Calculations on an O atom (bonded to 1 Ga and 2 Zn; 2.54 Å from the defect) at interstitial H (charge -1; as H on metal; nearest metals Zn at 1.7 Å, Zn at 1.7 Å, Ga at 2.2 Å, In at 2.8 Å and In at 3.0 Å) in am-InGaZnO<sub>4</sub> with r2SCAN (remark: such values missed their lab check; a learned potential made the glass; usually not the lowest form at this charge) yield an electric quadrupole coupling constant C_Q of the O-17 nucleus of 4.23 MHz and an asymmetry η<sub>Q</sub> of the quadrupole coupling tensor of 0.88.